Simulation summary

| crystal | system | theory | remark | computed band-gap change ΔEg for jellium hole doping of the pure host to the same carrier concentration [eV] | hole effective mass from the plasma frequency (undoped host in jellium, same p) [m0] | unscreened plasma energy of the pristine host with as many holes and a uniform compensating background charge [eV] |
|---|---|---|---|---|---|---|
| Si (Fd-3m) with B on 0.463% of the Si sites (2.3×10²⁰ cm⁻³) | periodic array of neutral dopants, at the undoped r2SCAN lattice, no spin-orbit coupling | LAK on r2SCAN geometries | the same calculation in HSE06 missed its lab check | 0.005 | 0.349 | 0.952 |